First-principles data

We ran SevenNet-l3i5 (machine-learned potential) on NaRuBi2O6 (R3) and found that its elastic stiffness c44 is 28.87 GPa, its Poisson's ratio (Voigt–Reuss–Hill average) is 0.308, its aggregate compressional wave velocity V_P is 3.654 km/s, its polycrystalline shear wave velocity is 1.926 km/s and its elastic-constant Debye temperature T_D is 263.9 K. We ran SevenNet-0 (machine-learned potential) on ZnCd3S2Te2 (P3m1) and found that its elastic stiffness c44 is 9.52 GPa, its Poisson's ratio (Voigt–Reuss–Hill average) is 0.372, its aggregate compressional wave velocity V_P is 3.319 km/s, its polycrystalline shear wave velocity is 1.500 km/s and its elastic-constant Debye temperature T_D is 163.0 K. When Al2Ga2P3Sb (R3m) is calculated with PET-MAD-S 1.6 (machine-learned potential), the elastic stiffness c44 is 36.07 GPa, the Poisson's ratio (Voigt–Reuss–Hill average) is 0.261, the theoretical Vickers hardness (H_v, empirical model) is 5.974 GPa, the aggregate compressional wave velocity V_P is 5.686 km/s, the polycrystalline shear wave velocity is 3.235 km/s and the elastic-constant Debye temperature T_D is 379.8 K. We ran SevenNet-0 (machine-learned potential) on potassium acid fluoride (R-3m) and found that its elastic stiffness c44 is 2.12 GPa, its Poisson's ratio (Voigt–Reuss–Hill average) is 0.402, its aggregate compressional wave velocity V_P is 3.588 km/s, its polycrystalline shear wave velocity is 1.455 km/s and its elastic-constant Debye temperature T_D is 187.6 K. When ScCu2O4 (scandium copper oxide) (I41/a) is calculated with SevenNet-l3i5 (machine-learned potential), the elastic stiffness c44 is 42.99 GPa, the Poisson's ratio (Voigt–Reuss–Hill average) is 0.373, the aggregate compressional wave velocity V_P is 6.608 km/s, the polycrystalline shear wave velocity is 2.975 km/s and the elastic-constant Debye temperature T_D is 461.0 K. When HfTi4SiN2 (P-6m2) is calculated with PET-OMat-S (machine-learned potential), the elastic stiffness c44 is 49.47 GPa, the Poisson's ratio (Voigt–Reuss–Hill average) is 0.322, the aggregate compressional wave velocity V_P is 5.974 km/s, the polycrystalline shear wave velocity is 3.060 km/s and the elastic-constant Debye temperature T_D is 427.1 K. When intermetallic Ca2Rh3Pt (R-3m) is calculated with PET-OMat-S (machine-learned potential), the elastic stiffness c44 is 60.78 GPa, the Poisson's ratio (Voigt–Reuss–Hill average) is 0.300, the aggregate compressional wave velocity V_P is 4.838 km/s, the polycrystalline shear wave velocity is 2.585 km/s and the elastic-constant Debye temperature T_D is 326.5 K. When Mn6ZnGe (manganese zinc germanide) (P-6m2) is calculated with MACE-MPA-0 (machine-learned potential), the elastic stiffness c44 is 47.97 GPa, the Poisson's ratio (Voigt–Reuss–Hill average) is 0.243, the aggregate compressional wave velocity V_P is 4.741 km/s, the polycrystalline shear wave velocity is 2.762 km/s and the elastic-constant Debye temperature T_D is 396.4 K. We ran PET-OMat-S (machine-learned potential) on intermetallic Rh5Pt (P-62m) (using the Pd5Pt cell parameters) and found that its elastic stiffness c44 is 31.47 GPa, its Poisson's ratio (Voigt–Reuss–Hill average) is 0.333, its aggregate compressional wave velocity V_P is 4.306 km/s, its polycrystalline shear wave velocity is 2.155 km/s and its elastic-constant Debye temperature T_D is 289.4 K. When intermetallic CoPt5Cu4 (P4/mmm) is calculated with EAM (force field), the elastic stiffness c44 is 84.67 GPa, the Poisson's ratio (Voigt–Reuss–Hill average) is 0.375, the aggregate compressional wave velocity V_P is 4.055 km/s, the polycrystalline shear wave velocity is 1.816 km/s and the elastic-constant Debye temperature T_D is 260.6 K. When Zr3Ni4 (I4/mmm) is calculated with MACE-MPA-0 (machine-learned potential), the elastic stiffness c44 is 47.93 GPa, the Poisson's ratio (Voigt–Reuss–Hill average) is 0.312, the aggregate compressional wave velocity V_P is 4.796 km/s, the polycrystalline shear wave velocity is 2.507 km/s and the elastic-constant Debye temperature T_D is 332.2 K. We ran SevenNet-0 (machine-learned potential) on intermetallic RuCo6Ni (P4/mmm) and found that its elastic stiffness c44 is 71.39 GPa, its Poisson's ratio (Voigt–Reuss–Hill average) is 0.377, its aggregate compressional wave velocity V_P is 5.232 km/s, its polycrystalline shear wave velocity is 2.328 km/s and its elastic-constant Debye temperature T_D is 350.3 K. We ran PET-OMat-S (machine-learned potential) on intermetallic SrPdPb3 (I4mm) (using the SrPdSn3 cell parameters) and found that its elastic stiffness c44 is 2.66 GPa, its Poisson's ratio (Voigt–Reuss–Hill average) is 0.460, its aggregate compressional wave velocity V_P is 2.870 km/s, its polycrystalline shear wave velocity is 0.778 km/s and its elastic-constant Debye temperature T_D is 88.03 K. We ran PET-OMat-S (machine-learned potential) on intermetallic CoAl6 (R-3m) and found that its elastic stiffness c44 is 27.96 GPa, its Poisson's ratio (Voigt–Reuss–Hill average) is 0.342, its aggregate compressional wave velocity V_P is 6.234 km/s, its polycrystalline shear wave velocity is 3.058 km/s and its elastic-constant Debye temperature T_D is 412.6 K. When intermetallic SrAgAl (P-62m) (using the SrAgIn cell parameters) is calculated with PET-MAD-S 1.6 (machine-learned potential), the elastic stiffness c44 is 28.35 GPa and the Poisson's ratio (Voigt–Reuss–Hill average) is 0.304. We ran MACE-MPA-0 (machine-learned potential) on Rh3Zn2 (R-3m) and found that its elastic stiffness c44 is 37.94 GPa, its Poisson's ratio (Voigt–Reuss–Hill average) is 0.317, its aggregate compressional wave velocity V_P is 4.508 km/s, its polycrystalline shear wave velocity is 2.333 km/s and its elastic-constant Debye temperature T_D is 321.9 K.